MACE-MPA-0 (machine-learned potential) predicts that Ge₂S₃ (#148) (remark: doubtful: it includes the strain energy of another functional's geometry) has an E_f of -0.13 eV/atom.

r²SCAN gives CaAlCl5 (C2/c) an E_f of -2.09 eV/atom.

PET-OMat-S (machine-learned potential) gives IrCu (Pm-3m) an E_f of 0.31 eV/atom.

MACE-MPA-0 (machine-learned potential) gives intermetallic TaRh₃Co₃Al (#38) an E_f of -0.32 eV/atom.

PBEsol+D3 gives Cs3H2F (I4/mmm) an E_f of -1.05 eV/atom.

HSE gives La2Rh4GaAl3 (P-4m2) an E_f of -1.06 eV/atom.

MACE-MPA-0 (machine-learned potential) gives intermetallic FeRh₆Pd (#25) (remark: not the ground state) an E_f of 0.02 eV/atom.

GGA-PBEsol gives intermetallic Fe₂Pt₂PdNi (#99) an E_f of -0.12 eV/atom.

RPA@r²SCAN gives intermetallic LiCu₄In (#216) an E_f of -0.10 eV/atom.

PET-OMat-S (machine-learned potential) predicts that intermetallic Ti₃Mo₅ (#123) has an E_f of -0.12 eV/atom.

r²SCAN gives intermetallic Ta₃Co₃Al₂ (#155) an E_f of -0.10 eV/atom.

rVV10 predicts that LaHI₂ (#160) has an E_f of -1.58 eV/atom.

r²SCAN+rVV10 predicts that Ge₂In₂S₅ (#164) has an E_f of -0.54 eV/atom.

r²SCAN predicts that the barium molybdenum tungsten oxide BaMoWO₆ (#162) has an E_f of -2.45 eV/atom.

SevenNet-l3i5 (machine-learned potential) predicts that intermetallic W₅Ir (#65) has an E_f of 0.00 eV/atom.

r²SCAN gives intermetallic CuW₈ (#139) an E_f of 0.21 eV/atom.

r²SCAN gives the strontium lanthanum zinc silicide SrLaZn₂Si₂ (#15) an E_f of -0.60 eV/atom.

r²SCAN predicts that intermetallic Ba₂PdAg₃Ga₄ (#115) has an E_f of -0.39 eV/atom.

r²SCAN predicts that Co5Ni3 (Cmmm) has an E_f of -0.02 eV/atom.

DFT-LDA predicts that intermetallic CoNi₃Al₂ (#99) (remark: doubtful: it includes the strain energy of another functional's geometry) has an E_f of -0.40 eV/atom.

GGA-PBEsol gives Li₂GeTe₃ (#8) (Cm order) an E_f of -0.43 eV/atom.

vdW-DF-cx gives the palladium silver antimonide Pd₅Ag₂Sb (#139) (remark: doubtful: it includes the strain energy of another functional's geometry) an E_f of -0.24 eV/atom.

HSE gives intermetallic Ta₅WMn₄ (#123) an E_f of 0.31 eV/atom.

GGA-PBEsol predicts that CdIn2GeSb4 (I-42m) has an E_f of -0.01 eV/atom.